DFT results

- the aqueous equilibrium [Co(C6H4O2)(H2O)4] + C6H4O2²⁻ ⇌ [Co(C6H4O2)2]²⁻ + 4 H2O, ligand, in any protonation state: catecholate: r2SCAN-D4/SMD//B3LYP-D4 with 12 explicit outer waters (remark: the same calculation in ωB97M-V/SMD missed its lab check; the method's mean absolute error on like measurements is 1.9 log units) log10 of the binding constant at 25 °C 3.3
- gaseous MoBr3, 10 Pa in 100 Pa of N2: unimolecular rate theory on ωB97M(2)//PBE0-D3(BJ) (remark: the same calculation in ωB97M-V missed its lab check on main-group rates) log10 of an upper bound on the total one-step unimolecular decomposition rate in s⁻¹ (100 °C) -31.3, log10 of an upper bound on the total one-step unimolecular decomposition rate in s⁻¹ (200 °C) -22.1, log10 of an upper bound on the total one-step unimolecular decomposition rate in s⁻¹ (300 °C) -16.1, log10 of an upper bound on the total one-step unimolecular decomposition rate in s⁻¹ (400 °C) -12.1
- Si(100)-(2×1), with one OH and one H on each dimer, and every OH on the same side of the row, surface Si atom (bonded to O and 2 Si, and to O of the adsorbate; 1.4 Å below the adsorbate-free surface's top heavy atom) beside reacted benzaldehyde (inserted into a surface Si-Si bond), coverage 0.85 per nm²: r2SCAN+rVV10 (remark: other products may be lower) bond length Si-O 1.65 Å, shortest bond length Si-Si 2.34 Å, longest bond length Si-Si 2.36 Å, bond length Si-O (to the adsorbate) 1.64 Å
- pair of neutral Ni and Kr atoms in vacuum, lowest electronic state found, relative to the separate atoms: scalar-relativistic LDA (remark: not checked against measurements) interaction energy (1.2 Å apart) 38.18 eV, interaction energy (1.3 Å apart) 23.30 eV, interaction energy (1.4 Å apart) 13.86 eV, interaction energy (1.5 Å apart) 7.901 eV, interaction energy (1.6 Å apart) 4.192 eV, interaction energy (1.8 Å apart) 0.651 eV
- reaction GaH₂(AsH₃)(g) + e⁻ → GaH(AsH₃)⁺(g) + H⁻(g) + e⁻: r2SCAN-D4//ωB97X-D3(BJ) (remark: not checked against measurements) thermochemical threshold energy at 0 K 8.63 eV
- Mg on In's site near the interface of amorphous HfO2 on amorphous In3GaZn2O8, 3.2 Å into the amorphous In3GaZn2O8 from interface 1: HSE06 hybrid DFT (remark: one site in one model; this method missed its lab check) transition level above valence band of amorphous In3GaZn2O8 (+1/-1) 1.10 eV
- an O vacancy near the interface of nitrided SiO2 on the polar faces of 4H-SiC, 4.6 Å into the amorphous SiO2 from interface 1, the Si face, (0001), of 4H-SiC against nitrided SiO2, at a site bonded to 2 Si: HISS (remark: one site in one model; shallow levels aren't counted) stable charge with the Fermi level at the VBM of 4H-SiC 2 e, stable charge with the Fermi level at the CBM of 4H-SiC 0.00 e
- Ca-alloyed BaZrO₃ perovskite with 4 Ca on the Ba sublattice per 8 formula units, one quasi-random cell, stress-free, space group Pm, pseudocubic axes a ≤ b ≤ c: r2SCAN+rVV10 (remark: not checked against measurements) lattice constant a 4.105 Å, lattice constant b 4.107 Å, lattice constant c 4.114 Å, volume per formula unit 69.36 Å³
- single Hf adatom on 1L-MoS₂: DFT (PBEsol) (remark: the same calculation in r2SCAN+rVV10 missed its lab check on barriers; the adatom is metastable, as it's lower once it enters or rearranges the surface; it may sink or react before it hops; assumes that the spin changes freely along the path) hopping diffusion barrier in the easiest direction 0.609 eV
- the gas-phase dissociation GaH2(NHtBu)⁻ → GaH2⁻ + NHtBu: ωB97M-V//ωB97X-D3(BJ) (remark: not checked against measurements; the ion is at best metastable) dissociation energy at 0 K 2.43 eV
- aqueous [WO2(C2H4NO2)(C2H5NO2)(OH)], distorted octahedral, singlet, ligand bound by 1 amine N and 2 carboxyl O, protonated at amine N; ligand, in any protonation state: glycinate: ωB97M-V/SMD//B3LYP-D4 with no outer waters intrinsic atomic orbital charge on W 2.03 e, intrinsic atomic orbital charge on the C2H4NO2 ligand -0.41 e, intrinsic atomic orbital charge on the C2H5NO2 ligand 0.24 e, intrinsic atomic orbital charge on the hydroxide ligand -0.41 e, mean intrinsic atomic orbital charge per oxo ligand -0.73 e, intrinsic atomic orbital charge on the most positive H 0.411 e
- the intermediate in the aqueous oxidation of the Si-Si bond of Si(OH)3-SiH3 (a cluster model of silicon) by H2O2, 1 further explicit water, etchant at 1 mol/L, multistep oxidation; at this point: adduct: ωB97M-V/SMD//B3LYP-D4 Si-Si Wiberg bond order (bond to the leaving group) 0.87, intrinsic atomic orbital charge on the central Si 1.51 e, intrinsic atomic orbital charge on the leaving Si 0.30 e
- amorphous SiO₂ with 4.1 OH per 100 Å² of surface, reaction O-H* + HfCp(NMe2)3 → O-Hf(C5H5)(NMe2)2* + HNMe2 (HfCp(NMe2)3 = (cyclopentadienyl)tris(dimethylamido)hafnium) at a full inhibitor layer of butyltrihydroxysilane (bound by Si(nBu)(OH)3 + H* → SiC4H11O2* + H2O; 2.8 per nm²), 1.45 nm² cell: r2SCAN+rVV10 (remark: not checked against measurements; one patch of a glass that a learned potential made; the slab has a lower form) reaction energy (from the separated reactants to the adsorbed products) 0.05 eV
- (La, N) co-substituted perovskite SrTiO₃ (1 La on Sr sites and 1 N on O sites per 8 formula units), lowest arrangement found, stress-free, space group P1, pseudocubic axes a ≤ b ≤ c: PBEsol on r2SCAN+rVV10 geometries (remark: not checked against measurements) mean Born effective charge of Ti along a 6.99 e, mean Born effective charge of Ti along b 6.96 e, mean Born effective charge of Ti along c 7.30 e, mean Born effective charge of O along a -3.27 e, mean Born effective charge of O along b -3.26 e, mean Born effective charge of O along c -3.19 e
- dangling bond of C3≡Si• type near the Al₂O₃/4H-SiC(0001) interface, 0.8 Å into the 4H-SiC from interface 1, the Si face, (0001), of 4H-SiC against Al2O3, total charge 0, reaction: Si-H → bare Si + H in a nearby bond: RPBE + transition-state theory with a kT/h prefactor (remark: one path at one site in one model; the bonds that change differ from those named; the same calculation in HSE06 missed its lab check) log10 of the zero-point-corrected forward rate per second (at 125 °C) -39.0, log10 of the zero-point-corrected forward rate per second (at 400 °C) -17.5, log10 of the zero-point-corrected reverse rate per second (at 125 °C) 7.6, log10 of the zero-point-corrected reverse rate per second (at 400 °C) 10.0
- threefold-coordinated Ge atom bonded to two Ge and one O, close to the GeO₂/Ge(001) interface, 0.9 Å into the Ge from interface 1, total charge 0, reaction: Ge• + H2O → Ge-OH + H: HISS (remark: one path at one site in one model; the released atom ends up bonded, not free; an end point may not be fully relaxed; more than one step, with one saddle converged; the path dips below its start; not checked against measurements) forward barrier 1.81 eV
- gas-phase ion-pair formation e⁻ + MoO2Cl2(NHMe2) → MoO2Cl(NHMe2)⁺ + Cl⁻ + e⁻: r2SCAN-D4//ωB97X-D3(BJ) (remark: not checked against measurements) thermochemical threshold energy at 0 K 7.00 eV
- gaseous GaCl(NH3), name: amminechlorogallium: ωB97M-V//ωB97X-D3(BJ) (remark: the ion is at best metastable) Ga 4p share of the extra electron's orbital in the fragmented anion 92 %, Cl 3p share of the extra electron's orbital in the fragmented anion 4 %, root-mean-square radius of the extra electron's orbital in the fragmented anion 2.5 Å
- Cl atom elimination from InCl₂(OSiH₃) upon gas-phase electron capture to leave the InCl(OSiH₃)⁻ anion: PBE0-D3(BJ)//ωB97X-D3(BJ) (remark: not checked against measurements) thermochemical threshold energy at 0 K 0.40 eV
- a-HfO₂, reaction Hf-O + NH3 → Hf-NH2 + H-O of one molecule with one Hf-O bond, at one 2.04 Å bond picked as typical, with the attacked Hf bonded to 6 O, and the leaving O to 3 Hf at angles of 103° and 140° to the bond: PBE0-D3(BJ) on r2SCAN+rVV10 geometries (remark: a learned potential made the glass) theoretical gap of the cell at Γ (before the molecule comes) 6.45 eV, theoretical gap of the cell at Γ (with the molecule beside it, before it reacts) 6.46 eV
- ZrO₂ in the polar orthorhombic Pca2_1 structure with Gd replacing 3.12% and Sc replacing 3.12% of the cations, charge-balanced by vacancies on 1.56% of the O sites, stress-free, one quasi-random Zr30GdScO63 cell, single domain, axis 1 the long one and 3 along the polarization as counted from fluorite: r2SCAN meta-GGA (remark: not checked against measurements) elastic constant C44 79 GPa, elastic constant C55 74 GPa, elastic constant C66 109 GPa
- the reaction 1/2 Co2(CO)8(g) → Co(s) + 4 CO(g): RPBE//rev-vdW-DF2 (remark: this method missed its lab check, putting depositions too far uphill) electronic reaction energy 2.66 eV, reaction free energy with each gas at 1 bar (200 °C) 0.00 eV, reaction free energy with each gas at 1 bar (300 °C) -0.51 eV, reaction free energy with each gas at 1 bar (400 °C) -1.01 eV
- beta-Si₃N₄ in P6₃/m, Re-on-Si substitution (Re_Si), net spin 1 μB at charge -4 and 2 μB at charge -5, in a metastable form at charge -5: HSE06 hybrid DFT (remark: one charge is never the lowest (negative U); an unsure charge correction; one charge would lose its carrier to a band) transition level above valence band (-4/-5) 5.85 eV, transition level below conduction band (-4/-5) -0.09 eV
- a free-standing (001) film of 6 cation layers cut from polar orthorhombic (Pca21) Hf0.5Zr0.5O2, polar axis c, Hf and Zr in alternate planes, 1×2 cell, with 1 × (OH⁻ added on the positive face and H⁺ added on the negative face) per 53 Å² cell: r2SCAN+rVV10 (remark: not checked against measurements; sensitive to the arrangement of H; the k-mesh can miss a band edge) ionisation energy (polarization's positive face) 7.97 eV, ionisation energy (polarization's negative face) 6.94 eV, electron affinity (polarization's positive face) 3.99 eV, electron affinity (polarization's negative face) 2.95 eV, theoretical band gap (counting any surface states) 4.0 eV
- alpha-Al₂O₃ in R3̄c, Co in an interstitial position (Coᵢ), net spin 3 μB at charge +2 and 2 μB at charge +1: DD-r2SCAN mass-weighted displacement ΔQ between the charge states (+2/+1) 1.13 amu^½ Å, largest displacement of an atom between the charge states (+2/+1) 0.08 Å
- oxygen vacancy near the a-HfO₂/a-InGaZnO₄ interface, 4.3 Å into the amorphous HfO2 from interface 1, at a site bonded to 3 Hf, Fermi level at the VBM of amorphous InGaZnO4, against O2 molecules: HSE06 hybrid DFT (remark: one site in one model; a nearby site is lower; a lower state of another sort isn't counted; includes a wider rearrangement of the stack; a lower structure may be missing; not checked against measurements) formation energy (charge +2) -2.25 eV
- gas-phase dissociation Ir(SiH3)(CO)2⁺ → Ir(SiH3)(CO)⁺ (rearranged) + CO: ωB97M-V//ωB97X-D3(BJ) (remark: not checked against measurements; unsure, as CCSD(T) disagrees) dissociation energy at 0 K 1.51 eV
- B-Ta2O5 in C2/c, interstitial Cl, with the pure elements as reservoirs: r2SCAN with HSE06 band edges (remark: a lower state may be missing; not checked against measurements) formation energy with Fermi level in mid gap 3.28 eV, most stable charge with Fermi level in mid gap 1 e
- anatase TiO₂ co-doped with 1 Y on Ti and 1 Cl on O sites per 16 formula units, lowest arrangement found, stress-free, space group Pm, the ideal anatase cell's axes a ≤ b: r2SCAN+rVV10 (remark: not checked against measurements; includes local shifts around the defects) mean polar displacement of Ti along a 0.035 Å, mean polar displacement of Ti along b 0.000 Å, mean polar displacement of Ti along c 0.003 Å
- clean TiN(100), reaction MoCl5 → MoCl4* + Cl* at a full inhibitor layer of butylphosphonic acid (bound by BuPO3H2 → PC4H10O3* + ½ H2; 5.6 per nm²), 1.78 nm² cell, gas at 10 Pa: transition-state theory on r2SCAN+rVV10 (remark: not checked against measurements; a surface atom is drawn up, over an unknown barrier; from a constrained structure, not a true saddle; the adsorbed precursor is ionized, so this holds only at about one per cell; with estimated vibrations) Arrhenius activation energy of the reaction from the adsorbed state (400 °C) 5.55 eV, log10 of the prefactor of the reaction from the adsorbed state in s⁻¹ (400 °C) 10.8, log10 of the rate constant of the reaction from the adsorbed state in s⁻¹ (400 °C) -30.8
- beta-Ga₂O₃, Li-on-Ga substitution (Li_Ga), on the 4i site with 4 O neighbours at a mean 1.85 Å: DD-RSH-CAM (remark: a lower state may be missing; the host's gap may be too wide) transition level above valence band (-1/-2) 3.14 eV, transition level below conduction band (-1/-2) 2.60 eV
- layered hexagonal (held flat) GaN with Ca on 8.33% of the cation sites and Ta on 4.17% of the cation sites, stress-free, one quasi-random Ga42Ca4Ta2N48 cell: HSE06 on r2SCAN+rVV10 geometries (remark: this method missed its lab check) theoretical band gap (counting any defect levels) 2.5 eV